DFT results

trigonal Mo2WS2Se2Te2 [P3m1, trigonal], -3% biaxial strain in the (0001) plane
functional: r2SCAN+D3(BJ)
remark: doubtful: the gap is so narrow that the bands may be crossed or inverted
theoretical smallest direct gap: 0.658 eV

rhombohedral Hg2Mg2SSe3 [R3m, rhombohedral]
functional: PET-MAD-S 1.6 (machine-learned potential)
energy of formation: -0.89 eV per atom

orthorhombic Ga2BN3 [Imm2, orthorhombic], at 5 GPa
functional: GAM
lowest optical phonon at the zone centre (negative if imaginary): 160.6 cm⁻¹

orthorhombic AlCu5NiRu [Pmm2, orthorhombic], at 2 GPa
functional: DFT (PBEsol)
density of states within about 0.2 eV of the Fermi level: 0.750 states/eV per atom

tetragonal Al3Co4Si [P4/mmm, tetragonal], at 10 GPa
functional: AM05
density of states within about 0.2 eV of the Fermi level: 0.568 states/eV per atom
spin polarisation near the Fermi level: 11.06 %
largest spin moment on one atom: 0.363 μB

cubic NiYSb [F-43m, cubic], +1.6% biaxial strain in the (001) plane, other dimensions held
functional: DFT (r2SCAN)
hole mass (harmonic mean over directions): 0.217 m_e
energy relative to the unstrained cell: 7.798 meV/atom
mean in-plane stress, positive in tension: 3.656 GPa

Ga4Al2PSb5 [P3m1]
functional: DFT (LDA)
theoretical band gap: 0.00 eV

tetragonal FeYC2 [P4/nmm, tetragonal]
functional: DFT (r2SCAN)
remark: doubtful
lowest optical phonon at the zone centre (negative if imaginary): 106.3 cm⁻¹